Computed values

| formula | space group | case | functional | remark | result |
|---|---|---|---|---|---|
| RbAsS2 | C2/c, monoclinic | - | HSE06 hybrid DFT | - | calculated band gap 2.70 eV |
| HgZr(AsO$_4$)$_2$ | C2/m, no. 12 | - | r2SCAN meta-GGA | - | energy of formation -1.80 eV per atom |
| CaMg$_2$Ge$_2$ | I4/mmm, no. 139 | - | r2SCAN meta-GGA | - | highest vibration at Γ, without the longitudinal shift 297 cm⁻¹; lowest optical vibration 90 cm⁻¹; frequency of Ca in step with its own copies 121 cm⁻¹ |
| LiMo$_2$S$_4$ | I4$_1$22, no. 98 | wavelength: 633, thickness: 10 | r2SCAN, for the best-conducting or the mean polarisation | above a zero of ε1 at 0.17 eV that is too damped to count | energy of the lowest plasmon for the best-conducting or the mean polarisation 20.96 eV |
| CuZnGaTe3 | C2221 | - | HSE06 hybrid DFT | - | volume 28.1 Å³ per atom |
| indium(I) bromide | Cmcm, no. 63 | - | r2SCAN+rVV10 | - | hole mass in the heaviest direction 1.01 mₑ; holes' distance to the next band at their edge 1.68 eV; electrons' least distance to the next band, among the states near their edge 1.27 eV; holes' least distance to the next band, among the states near their edge 1.46 eV; mean mass of the heavier carrier 0.30 mₑ |
| NaAuSe | I4/mmm, no. 139 | - | HSE06 hybrid DFT | - | calculated least direct gap 2.81 eV |
| Tl2HgSnS4 | I-42m | - | HSE06 hybrid DFT | - | calculated band gap 1.50 eV |
| CaOSe | P-43m | - | optB86b-vdW | - | volume 20.2 Å³ per atom |
| NaLi2Au | Fm-3m | - | r2SCAN meta-GGA | - | least plasma energy over polarisations 5.71 eV; share of sunlight that a flat surface absorbs 18 %; plasmonic quality −ε1/ε2 at 555 nm 3.28; reflectance at 555 nm 87 %; transmittance of daylight through a film 10 nm thick 53 %; contrast of the reflectance between polarisations at 555 nm 0 points |
| potassium formate | Cmcm, no. 63 | - | HSE06 hybrid DFT | - | calculated least direct gap 6.12 eV |
| NaLaTa$_2$O$_7$ | I$\bar{4}$m2, no. 119 | - | r2SCAN meta-GGA | - | static permittivity 34.8 |
| NaCu$_2$S$_2$ | P$\bar{3}$m1, no. 164 | - | linear response in PBEsol | - | electron-phonon coupling λ 0.27 |
| Sr(SCN)2 | C2/c | - | r2SCAN meta-GGA | - | energy of formation -0.52 eV per atom |
| RbVCl$_6$ | R$\bar{3}$, no. 148 | - | HSE06 hybrid DFT | - | calculated least direct gap 1.96 eV |
| Li$_{19}$Nb$_3$Ru$_2$Te$_6$ | P4mm, no. 99 | - | GGA-PBEsol | - | density 3.77 g/cm³; states at Fermi level 0.32 per eV per atom |